Calculations on a Ru atom (bonded to 4 C, and to 2 Ru and 2 Al of the surface) of intact adsorbed (benzene)(1,3-cyclohexadiene)ruthenium on bare RuAl(110) (coverage 1.00 per nm²) with r2SCAN+rVV10 (remark: partly dissociated, with a bond stretched by over 18%; at best metastable, as a reacted form is lower) yield a height above the adsorbate-free surface's top heavy atom of 1.8 Å. With r2SCAN+rVV10, we obtain for an O atom (in C2CoNO3; bonded to C; O-C 1.17 Å) of reacted Co(CO)3(NO) (split into C2CoNO3 (on Ir) and CO (on Ir)) on clean Ir(111) (adsorption density 0.98 nm⁻²) (remark: other products may be lower) a height above the adsorbate-free surface's top heavy atom of 3.0 Å. Calculations on an N atom (in C6H16HfN2O; bonded to 2 C and Hf; N-C 1.45 Å, N-Hf 2.05 Å) of the adsorbed product of the step O-Hf(NEtMe)3* + O → O-HfO(NEtMe)2* + NEtMe (earlier: Hf(NEtMe)4 binds at O-H and loses NEtMe as HNEtMe) on silanol-terminated SiO2 (α-cristobalite, (101) face) with 4.9 single ≡Si–OH sites per nm² (adsorption density 0.61 nm⁻²) with r2SCAN+rVV10 (remark: the product may have lower forms) yield a height above the adsorbate-free surface's top heavy atom of 2.7 Å. With r2SCAN+rVV10, we obtain for an N atom (in C12H33HfN4; bonded to 2 C and Hf; N-C 1.47 Å, N-Hf 2.11 Å) of reacted Hf(NEtMe)4 (turned into C12H33HfN4 (with H from the slab, on O)) on hydroxylated bixbyite In2O3(111), with 3.4 bridging OH per nm² (coverage 0.56 per nm²) (remark: other products may be lower) a height above the adsorbate-free surface's top heavy atom of 1.0 Å. Calculations on an F atom (bonded to Ge of the surface; F-surface Ge 1.79 Å) of reacted XeF2 (split into Xe (with no bond to the surface) and 2 × F (on Ge)) on dimerized Ge(100) (2×1) with a monolayer of H, one on each dimer atom (adsorption density 0.78 nm⁻²) with r2SCAN+rVV10 (remark: other products may be lower) yield a height above the adsorbate-free surface's top heavy atom of 0.8 Å.